Computed values

Within r2SCAN+rVV10, S5 Sm2 Zr1 (space group Pnma) (remark: 4f moments left out) is found to have a total magnetic moment per atom of 0.00 Bohr magnetons per atom. Within HSE, Bi2 S2 Se1 (space group R-3m) is found to have a total magnetic moment per atom of 0.00 Bohr magnetons per atom. Within HSE, Ca2InAsN4 (space group Pmn21) is found to have a total magnetic moment per atom of 0.00 Bohr magnetons per atom. RbBiTe2 (space group R-3m) was studied in r²SCAN, where its total magnetic moment per atom equals 0.00 Bohr magnetons per atom. Within r²SCAN, Al1 W1 (space group P4/nmm) is found to have a total magnetic moment per atom of 0.00 Bohr magnetons per atom. Pb1 Ti3 (space group P63/mmc) was studied in r²SCAN, where its total magnetic moment per atom equals 0.00 Bohr magnetons per atom. Ce3 Hg1 O1 (space group Pm-3m) was studied in r2SCAN+rVV10, where its total magnetic moment per atom equals 0.00 Bohr magnetons per atom. TlAlTe2 (space group I4/mcm) was studied in r2SCAN+rVV10, where its total magnetic moment per atom equals 0.00 Bohr magnetons per atom.